Computed values

We ran r²SCAN on a Zn atom (bonded to 4 O; 3.49 Å from the defect) at an O vacancy holding one H (charge -1; as H on metal; the missing O was bonded to 1 In, 1 Ga and 1 Zn; nearest metals Ga at 2.0 Å, In at 2.1 Å, Zn at 2.4 Å, In at 3.2 Å and Zn at 3.5 Å) in a-InGaZnO (In:Ga:Zn = 1:1:4) (remark: not checked against measurements; a learned potential made the glass; it may ionize in a larger cell; metals trap two of the electrons, and in HSE06 such forms are almost never as stable as charge +1; without the cell's charged background, about 0.2 eV higher per unit of positive charge; with the core hole its sign may differ) and found that its initial-state Zn 1s core-level binding energy shift relative to the Zn average in the defect-free film is 0.64 eV and its change in the atom's initial-state Zn 1s binding energy on introducing the defect is 0.27 eV.

When the intermediate in the aqueous cleavage of the Sn-N bond of Sn(OH)3-NHSn(OH)3 (a cluster model of the oxidised surface of a nitride of Sn) by H2O2 (keeping its O-O bond) (3 further explicit waters, etchant at 1 mol/L, a path on which the metal first binds the new group; at this point: with the bond whole and a new group other than water on the metal) is calculated with B3LYP-D4/C-PCM, the interatomic distance r(Sn-N) for the bond to the departing group is 2.252 Å.

We ran r²SCAN on an O atom (bonded to 4 Ga at 1.84 to 2.15 Å) in Ga2O3 (amorphous) (sample 1, generated by quenching, no defect introduced) (remark: such values missed their lab check; a learned potential made the glass; the sign means little, as η is near 1) and found that its NQCC C_Q for ¹⁷O is 2.64 MHz and its electric-field-gradient (EFG) asymmetry η is 0.98.

We ran r2SCAN+rVV10//rev-vdW-DF2 on the reaction CCCC* → CCC* + C* on Mo(110) (remark: not checked against measurements) and found that its reaction energy with each species adsorbed separately is -0.05 eV.